First-principles data

reaction Ru(C6H6)(tmm)* → Ru(tmm)* + C6H6* on Ru(0001), tmm: trimethylenemethane; r²SCAN+rVV10//rev-vdW-DF2 (remark: this method puts whole depositions too far uphill); reaction energy relative to isolated adsorbed species, without coadsorbate interactions: -3.17 eV